DFT results

Si on Se's site in free-standing monolayer 2H-WSe2 by rev-vdW-DF2 (remark: not checked against measurements) → formation energy when neutral (from diamond-structure Si and solid Se) 2.91 eV
V_O defect in amorphous In-Ga-Zn oxide, In/Ga/Zn = 4/2/3, sample #3, 168 atoms by DD-PBE0 (remark: a learned potential made the glass; not checked against measurements; corrected for the glass's own relaxation) → transition level below conduction band (+2/0, between each charge's most stable site) 0.01 eV
gas-phase reaction As(OiPr)3 → As(OiPr)2 + OiPr by CCSD(T)//PBE0-D3(BJ) (remark: not checked against measurements) → bond dissociation enthalpy at 298 K 338.7 kJ/mol
gas-phase dissociation BMe3(OH2) → BMe2(OH2) + CH3 by ωB97M-V//ωB97X-D3(BJ) (remark: not checked against measurements) → bond dissociation energy at 0 K 4.35 eV
reaction Ru(tmm)(CO)3* → Ru(tmm)(CO)2* + CO* on Al-terminated RuAl(100), tmm: trimethylenemethane by harmonic transition-state theory on r²SCAN+rVV10//rev-vdW-DF2 (remark: the same calculation in rev-vdW-DF2 missed its lab check on barriers; DFT didn't follow the whole path) → log10 of the forward rate constant in s⁻¹ (200 °C) 7.6, log10 of the forward rate constant in s⁻¹ (300 °C) 8.4, log10 of the forward rate constant in s⁻¹ (400 °C) 8.9, log10 of the reaction probability per collision from the gas (300 °C) 0.0
gas-phase dissociative electron attachment e⁻ + Ir(MeCp)2 → Ir(MeCp)⁻ + MeCp by PBE0-D3(BJ)//ωB97X-D3(BJ) (remark: not checked against measurements) → thermochemical threshold energy at 0 K 3.52 eV
a free-standing (011) film of 8 cation layers cut from monoclinic (P21/c) ZrO2, with 2 H2O taken up on each face per 38 Å² cell by r²SCAN+rVV10 (remark: not checked against measurements; sensitive to the arrangement of H) → magnitude of the difference between its faces' vacuum levels 0.01 eV, change in ionisation energy from the bare film (from the bulk band edge, mean of both faces) 0.44 eV
a-In-Ga-O (cation ratio In:Ga = 1:5), O atom (bonded to 1 In and 2 Ga; 2.65 Å from the defect) at interstitial H (charge -1; as a hydroxyl; nearest metals Ga at 2.5 Å, In at 2.6 Å, Ga at 2.7 Å, Ga at 3.0 Å and Ga at 3.1 Å) by r2SCAN (remark: such values missed their lab check; a learned potential made the glass; metals trap two of the electrons, and in HSE06 such forms are almost never as stable as charge +1) → quadrupole coupling C_Q of ¹⁷O 5.97 MHz, field-gradient asymmetry η 0.46
gaseous GaF2I⁻, doublet, anion of: difluoroiodogallium by ωB97X-D3(BJ) → harmonic wavenumber (mode 1 of 6 in ascending order) 102 cm-1, harmonic wavenumber (mode 2 of 6 in ascending order) 126 cm-1, harmonic wavenumber (mode 3 of 6 in ascending order) 198 cm-1, harmonic wavenumber (mode 4 of 6 in ascending order) 213 cm-1, harmonic wavenumber (mode 5 of 6 in ascending order) 564 cm-1, harmonic wavenumber (mode 6 of 6 in ascending order) 570 cm-1
Σ = 3 (77-5)/(-1 -1 11) asymmetrical tilt boundary about [1-10] in silicon with the diamond cubic structure by HSE06 (remark: from thin grains and few k-points, so it can be tenths of an eV off; a lower structure may exist; may depend on the cell's size) → computed band gap 0.00 eV
Al3Ta in I4/mmm, (100) surface, axes: 3.8 × 3.8 × 8.6 Å by optB88-vdW//rev-vdW-DF2 (remark: not checked against measurements) → work function 4.5 eV; vs experiment: Al3Ta (phase not stated): work function = 3 eV (1500 K, approximate)
crystalline ZrF4 in C2/c, etch reaction ZrF4(s) + 2 PMe3(g) → ZrF4(PMe3)2(g) by rev-vdW-DF2//r²SCAN+rVV10 (remark: only r2SCAN+rVV10 has a lab check's verdict) → overall reaction energy per atom removed 0.48 eV